Computed values

Crystal, Case, Method, Remark, Result
"Y-substituted polar orthorhombic ZrO₂ with Y on 6.25% of cation sites, having compensating vacancies on 1.56% and uncompensated vacancies on 3.12% of its O sites", "fully relaxed, one Zr₃₀Y₂O₆₁ SQS, uniform switching through the tetragonal P4_2/nmc structure", r2SCAN+rVV10, not checked against measurements, "switching barrier 48.8 meV per formula unit; energy of the reversed state relative to the start, with the dopants left in place 34.7 meV per formula unit; spontaneous polarization (half the charge switched along c) 48.2 μC/cm²"
"SiH₂N(CH₃)₂ adsorbate on IrSi(011) with Si termination, indexed with axes b < a < c", -, rev-vdW-DF2, "some starts fell apart, so it may be short-lived", longest Si-H bond length within the adsorbate 1.70 Å
SiH3(NiPr2) adsorbed on bare Co(0001), "coverage 1.19 per nm², intact", rev-vdW-DF2, "the same calculation in r2SCAN+rVV10 missed its lab check; at best metastable, as a reacted form is lower in r2SCAN+rVV10", adsorption energy (negative if bound) -0.74 eV
"hydroxylated α-Al2O3(0001), with 15.3 bridging OH per nm²", "band of the antisymmetric C-H stretch of CH3 bonded to N (the higher in wavenumber of 2 such; 2 modes per cell) at the reacting site after the step O-H* + SiMe2(NMe2)2 → O-SiMe2(NMe2)* + HNMe2, 1.4 nm² cell", rev-vdW-DF2, such values missed their lab check in r2SCAN+rVV10; the product may have lower forms, harmonic wavenumber (intensity-weighted mean) 3024 cm-1